First-principles data

At the r2SCAN with spin–orbit coupling level, the Ni-Pd-Cu compound NiPd14Cu (Amm2) shows a magneto-crystalline anisotropy energy density K_MCA of 0.21 MJ/m³, an E_MCA of 0.31 meV per magnetic atom, a magnetocrystalline anisotropy field μ₀H_A of 1.8 T, a magnetic hardness parameter κ of 1.75 and a BH_max limit of 17 kJ/m³.
At the r2SCAN with spin–orbit coupling level, the Ni-Pd-Cu compound NiPd4Cu5 (P4/mmm) shows a magneto-crystalline anisotropy energy density K_MCA of -0.21 MJ/m³ and an E_MCA of -0.17 meV per magnetic atom.
At the r2SCAN with spin–orbit coupling level, the Ti-Co-In compound Ti2Co3In (P4/mmm) shows a magneto-crystalline anisotropy energy density K_MCA of -0.45 MJ/m³ and an E_MCA of -0.078 meV per magnetic atom.
At the r2SCAN with spin–orbit coupling level, Mo2CoRh (Pmmm) shows a magneto-crystalline anisotropy energy density K_MCA of 0.16 MJ/m³ and an E_MCA of 0.056 meV per magnetic atom.
According to r2SCAN with spin–orbit coupling, Ni12Ga3Ge (nickel gallium germanide) (P4/mmm) has a magneto-crystalline anisotropy energy density K_MCA of 0.019 MJ/m³ and an E_MCA of 0.0018 meV per magnetic atom.
According to r2SCAN with spin–orbit coupling, the Ni-Rh compound NiRh (C2) has a magneto-crystalline anisotropy energy density K_MCA of 0.45 MJ/m³, an E_MCA of 0.035 meV per magnetic atom, a magnetocrystalline anisotropy field μ₀H_A of 1.5 T, a magnetic hardness parameter κ of 0.97 and a BH_max limit of 119 kJ/m³.
At the r2SCAN with spin–orbit coupling level, Mn2AlB2 (manganese aluminum boride) (P4/mbm) shows a magneto-crystalline anisotropy energy density K_MCA of -0.40 MJ/m³ and an E_MCA of -0.054 meV per magnetic atom.
According to r2SCAN with spin–orbit coupling, the Mn-Ni-Al compound Mn3NiAl4 (Pmmm) has a magneto-crystalline anisotropy energy density K_MCA of 0.0075 MJ/m³ and an E_MCA of 0.0016 meV per magnetic atom.
According to r2SCAN with spin–orbit coupling, MnPS3 (C2/m) has a magneto-crystalline anisotropy energy density K_MCA of 0.0032 MJ/m³ and an E_MCA of 0.0020 meV per magnetic atom.
At the r2SCAN with spin–orbit coupling level, WCrIr6 (P4/mmm) shows a magneto-crystalline anisotropy energy density K_MCA of -1.59 MJ/m³ and an E_MCA of -1.1 meV per magnetic atom.
According to r2SCAN with spin–orbit coupling, the Fe-Rh-Pd compound Fe2Rh3Pd (P4/mmm) has a magneto-crystalline anisotropy energy density K_MCA of -0.20 MJ/m³ and an E_MCA of -0.052 meV per magnetic atom.
At the r2SCAN with spin–orbit coupling level, the Co-Pt-Cu compound CoPt4Cu5 (P-1) shows a magneto-crystalline anisotropy energy density K_MCA of 0.37 MJ/m³, an E_MCA of 0.30 meV per magnetic atom, a magnetocrystalline anisotropy field μ₀H_A of 3.8 T, a magnetic hardness parameter κ of 2.78 and a BH_max limit of 12 kJ/m³.
According to r2SCAN with spin–orbit coupling, V2WTe6 (C2/m) has a magneto-crystalline anisotropy energy density K_MCA of 0.46 MJ/m³ and an E_MCA of 0.34 meV per magnetic atom.
At the r2SCAN with spin–orbit coupling level, the Co-Ni-Rh compound Co2Ni2Rh (C2/m) shows a magneto-crystalline anisotropy energy density K_MCA of 0.34 MJ/m³, an E_MCA of 0.031 meV per magnetic atom, a magnetocrystalline anisotropy field μ₀H_A of 0.67 T, a magnetic hardness parameter κ of 0.51 and a BH_max limit of 327 kJ/m³.
At the r2SCAN with spin–orbit coupling level, C7H14MnO12 (P-1) shows a magneto-crystalline anisotropy energy density K_MCA of 0.0027 MJ/m³.
According to r2SCAN with spin–orbit coupling, the V-Pd-Ga compound VPd6Ga (P4/mmm) has a magneto-crystalline anisotropy energy density K_MCA of 0.023 MJ/m³ and an E_MCA of 0.016 meV per magnetic atom.